{"formula": "m-HfO₂", "case": "Os at the Hf position, charge -1, spin 1/2, about C1 symmetry, nucleus: Os with 6 O at 2.01 to 2.21 Å, part of the defect and with the most spin", "xc": "HSE06 hybrid DFT", "remark": "transition-metal guests' couplings missed their lab check; much of the isotropic part may be the PAW potential's error; the PAW potential made test molecules' isotropic parts too large; the orbital term is left out, and may be large; the isotropic part lacks core polarization; in a test radical the isotropic part was over 25% off the all-electron value", "A_iso(¹⁸⁹Os) [MHz]": -253}